rhombohedral Li2TaNbO6 (R3) by MACE-MPA-0 (machine-learned potential) → ΔE_mix vs. R3c LiTaO3 and R3c LiNbO3 -5.428 meV atom⁻¹